Computed values

kesterite-type Cu2ZnGeTe4, temperature: 300; scattering in proportion to the density of states in r2SCAN with spin-orbit coupling; S (undoped, T = 300 K, τ⁻¹ ∝ DOS): -66 μV K⁻¹
Na2TlBi (Fm-3m), temperature: 300; scattering in proportion to the density of states in r2SCAN with spin-orbit coupling; S (undoped, T = 300 K, τ⁻¹ ∝ DOS): -47 μV K⁻¹
TlCuSb2Te4 (Cmc21), temperature: 300; scattering in proportion to the density of states in r2SCAN with spin-orbit coupling; S (undoped, T = 300 K, τ⁻¹ ∝ DOS): -255 μV K⁻¹